Calculated properties

formula & symmetry & functional & tuned fraction of short-range exact exchange [%] & spread of the Wannier function used for tuning [Å²] \\
\hline
mullite-type Bi2Ga4O9 & - & an optimally tuned hybrid (PBE-based) & 27.7 & 1.12 \\
tetragonal Cs2Te4O9 (cesium tetratellurite) & I-42d & an optimally tuned hybrid (PBE-based) & 24.2 & 1.00 \\
rhombohedral SbSiTe3 & R-3 & an optimally tuned hybrid (PBE-based) & 22.3 & 4.92 \\
tetragonal BeCdGe2As4 & I-4 & an optimally tuned hybrid (PBE-based) & 24.2 & 3.87 \\
rhombohedral RbYO2 & R-3m & an optimally tuned hybrid (PBE-based) & 26.1 & 1.34 \\
stannite CuZn2InS4 & I-42m & an optimally tuned hybrid (PBE-based) & 26.5 & 0.67 \\
Ag2ZnSiS4 & Pc & an optimally tuned hybrid (PBE-based) & 30.4 & 2.06 \\
SrCu2GeS4 & P3221 & an optimally tuned hybrid (PBE-based) & 26.1 & 0.73 \\
triclinic ReTeSe & P-1 & an optimally tuned hybrid (PBE-based) & 19.7 & 3.75 \\
BaBe2Si2O7 & Pmn21 & an optimally tuned hybrid (PBE-based) & 35.8 & 1.01 \\
wurtz-stannite Cu2CdSiSe4 & - & an optimally tuned hybrid (PBE-based) & 26.6 & 4.30 \\
tetragonal Li3W2N5 & I4_1 & an optimally tuned hybrid (PBE-based) & 18.0 & 1.69 \\
orthorhombic CaLu2O4 & Pnma & an optimally tuned hybrid (PBE-based) & 28.3 & 1.16 \\
SbSe2 & C2/m & an optimally tuned hybrid (PBE-based) & 23.1 & 3.78 \\
tetragonal Ag2MgGeO4 & I-4 & an optimally tuned hybrid (PBE-based) & 41.3 & 0.75 \\
tetragonal BeCdSi2As4 & I-4 & an optimally tuned hybrid (PBE-based) & 25.9 & 3.18 \\
pirquitasite (AZTS) & I-4 & an optimally tuned hybrid (PBE-based) & 27.2 & 2.19 \\
triclinic Cd2B2O5 (cadmium pyroborate) & P-1 & an optimally tuned hybrid (PBE-based) & 31.4 & 0.94 \\
SrCu2GeSe4 & Ama2 & an optimally tuned hybrid (PBE-based) & 32.4 & 2.38 \\
pyroxene-type BiGaO3 & - & an optimally tuned hybrid (PBE-based) & 22.8 & 1.00 \\
zinc orthosilicate-I & - & an optimally tuned hybrid (PBE-based) & 32.8 & 0.83 \\
trigonal SrBi2O6 & P-31m & an optimally tuned hybrid (PBE-based) & 19.9 & 3.09 \\
rhombohedral Mg3MoO6 & R-3 & an optimally tuned hybrid (PBE-based) & 23.5 & 1.08 \\
powellite (calcium molybdenum oxide) & - & an optimally tuned hybrid (PBE-based) & 22.8 & 1.08 \\